DFT results

* zinc-blende CdS (F-43m): PBE birefringence (extraordinary less ordinary index) 0.000 [observed: CdS (hexagonal, P63mc): size of the birefringence = 0.023 (at 589 nm)]